Simulation summary

| compound | case | functional | remark | result |
|---|---|---|---|---|
| low-cristobalite SiO2(101) surface with 4.9 F per 100 Å² | etch step (*O)3SiF + HF(g) + H2O(g) → (*O)2SiF2 + *OH + H2O(g) (HF breaking the Si-O back bond, with H2O as the proton's relay), 1.63 nm² cell | HSE06-D3(BJ)//r²SCAN+rVV10 with a CCSD(T) cluster correction | not checked against measurements | energy of co-adsorption of both molecules prior to reaction (exothermic negative) -0.74 eV; energy of the separated products relative to the separated reactants 0.20 eV; reaction energy from separated reactants to adsorbed products -0.34 eV |
| (100)-(2×1) Si0.5Ge0.5 with one H on each dimer atom | etch step (*Ge)(*Si)SiF2 + HF(g) + H2O(g) → (*Si)SiF3 + *GeH + H2O(g) (HF breaking the Si-Ge back bond, with H2O as the proton's relay; once the site has reacted with 1 HF), at a site where one Si atom starts bonded to F at 1.60, F at 1.60, Si at 2.35, Ge at 2.38 Å, 1.22 nm² cell | HSE06-D3(BJ)//r²SCAN+rVV10 | not checked against measurements; one random arrangement of the alloy | E_ads of both molecules together before reaction (negative if bound) -0.73 eV; net reaction energy including product desorption, relative to the separated reactants -0.89 eV; reaction energy from the separated reactants to the adsorbed products, before desorption -0.92 eV; energy change on desorption of the gaseous product 0.03 eV |
| Si(110), with one H on each top Si atom | etch step (*Si)SiF3 + HF(g) + HF(g) → *SiH + HF(g) + SiF4(g) (HF breaking the last Si-Si back bond, with a second HF as the proton's relay; once the site has reacted with 2 HF), 1.25 nm² cell | RPBE//r²SCAN+rVV10 | not checked against measurements | energy of co-adsorption of both molecules prior to reaction (exothermic negative) -0.21 eV |
| a-Si3N4 surface model with 4.3 NH2 sites and 4.3 NH sites per nm² | etch step (*N)SiF3 + HF(g) + H2O(g) → *NH + H2O(g) + SiF4(g) (HF breaking the last Si-N back bond, with H2O as the proton's relay; once the site has reacted with 2 HF; the site also has a dative bond to *NH2), at the Si that starts bonded to F at 1.61, F at 1.61, F at 1.63, N at 1.72 and N at 2.15 Å, whose 1.72 Å bond breaks, 1.16 nm² cell | rev-vdW-DF2//r²SCAN+rVV10 | not checked against measurements; one patch of a glass that a learned potential made; one site of one small amorphous model; the surface is metastable, as it has a lower form | energy of co-adsorption of both molecules prior to reaction (exothermic negative) -1.10 eV |